Crystal	Symmetry	Theory	Result
SnZn$_{2}$AuBa	No. 107	r2SCAN	quadrupole coupling size (Zn) 2.62 MHz; highest NQR line (Zn) 0.779 MHz; field gradient Vzz (Sn) 11.9 ×10²¹ V/m²; field gradient's asymmetry (Sn) 0.00
CHN5O2	P21	r2SCAN+rVV10	mean Bader basin volume (C) 5.7 Å³; mean Bader basin volume (H) 2.2 Å³; mean Bader basin volume (O) 15.4 Å³; mean Bader basin volume (N) 11.4 Å³
Ir$_{2}$TaLi	No. 225	r2SCAN	absorption of a small sphere in water (400 to 700 nm) 12 μm²/μm³; absorption of a small sphere in water (700 to 1350 nm) 2.9 μm²/μm³
Sc$_{6}$CN$_{2}$	No. 12	r2SCAN	unscreened plasma energy of free electrons 2.87 eV; least unscreened plasma energy over polarisations 1.45 eV; lowest plasmon 12.51 eV; sunlight absorbed by an opaque piece 56 %; daylight through a 10 nm film 50 %; width of hyperbolic range 0.01 eV
Cr4RhIr7	P-1	r2SCAN	site moments (Rh) -0.08 μB
CaNbP$_{2}$O$_{8}$	No. 12	r2SCAN	electron density of states mass 5.1 m_e; effective density of conduction states at 300 K 2.9e+20 per cm³; distance to the next conduction band of its spin 0.17 eV; hole mass 15 m_e; hole density of states mass 13 m_e; effective density of valence states at 300 K 1.2e+21 per cm³
CuNbGeSi	No. 129	r2SCAN	mean Bader basin volume (Nb) 14.3 Å³; mean Bader basin volume (Cu) 11.9 Å³; mean Bader basin volume (Ge) 16.4 Å³; mean Bader basin volume (Si) 15.7 Å³
Al$_{12}$Pt$_{6}$Ca	No. 166	r2SCAN	mean Bader charge (Ca) 1.37 e; mean Bader charge (Pt) -3.65 e; mean Bader charge (Al) 1.71 e
TaFe4Cu	F-43m	r2SCAN	reflectance (450 nm) 51 %; reflectance (550 nm) 62 %; reflectance (633 nm) 58 %; reflectance (650 nm) 58 %
Na$_{5}$Cu$_{3}$P$_{4}$O$_{16}$	No. 2	r2SCAN	volume 11.8 Å³ per atom
MnAuSn	F-43m	r2SCAN	sizes of spin moments (with spin-orbit coupling, Mn) 4.24 μB; net spin moment (with spin-orbit coupling) 4.20 μB per formula unit
BaMn3(BO3)4	R32	r2SCAN+U	electrons per atom (filled shells, O 2p) 5.0; band centre from the Fermi level (filled shells, O 2p) -4.46 eV